Calculated properties

Crystal, Space group, Theory, D(EF) [per eV per atom]
orthorhombic InPdSr, Pbcm, DFT-r2SCAN, 0.44
rhombohedral Al7Au3Dy, R-3c, DFT-r2SCAN, 0.18
Mn5Ga2Al, I4/mmm, DFT-r2SCAN, 0.49
monoclinic Cl8Ni2Rb3, C2, r2SCAN+U+rVV10, 0.27
rhombohedral Ti5V8, R-3m, DFT-r2SCAN, 1.32
tetragonal Ag2RhZn5, I4/mmm, DFT-r2SCAN, 0.27
tetragonal MgRh3Ta2, P4/mmm, DFT-r2SCAN, 0.71
monoclinic PtTi, P21/m, DFT-r2SCAN, 0.62
hexagonal Cu2Zn9Zr, P6/mmm, DFT-r2SCAN, 0.26
rhombohedral InNi5Sr, R-3m, DFT-r2SCAN, 0.57
tetragonal AlPdY2, P4/mmm, DFT-r2SCAN, 0.49
tetragonal ordered ZrPdCuIn0.5Ga0.5, P-4m2, DFT-r2SCAN, 0.35
tetragonal Ag5BaY4, P4/mmm, DFT-r2SCAN, 0.70
monoclinic Se5TeY5, C2/m, r2SCAN+rVV10, 0.34
Y2Pd5Au5, C2/m, DFT-r2SCAN, 0.28
tetragonal Sb2ZnZr, P4/mmm, DFT-r2SCAN, 0.33